PBEsol run on MoPt2, (001)-cut slab, ~12 Å thick finished: lattice parameter a = 2.743 Å, b = 3.934 Å, average nearest-neighbor distance ⟨dNN⟩ = 2.695 Å, separation of the outermost nuclei along the surface normal = 10.84 Å
r²SCAN run on diamond cubic Si finished: calculated max. energy gap near EF = 0.765 eV, calculated ε(lowest unoccupied) − ε(highest occupied) = 0.765 eV; vs observed: band gap = 1.12 eV (adamantine, 300 K)
PBE+D3(BJ) run on BiSbSeTe2 (P1) finished: lattice parameter a = 4.240 Å, b = 7.334 Å, c lattice constant = 10.29 Å
HSE06@PBE run on CuPt-ordered GaAlAs2, (11-20) surface, 16.0 Å thick film finished: calculated smallest direct gap = 1.832 eV